Simulation summary

FeTa₄Zn (space group P4/mmm, No. 123) / DFT (PBEsol) / volume: 15.8 Å^3/atom
Nb2MoWSe8 (space group Pm), -2% biaxial strain in the (001) plane / rev-vdW-DF2 / volume: 20.5 Å^3/atom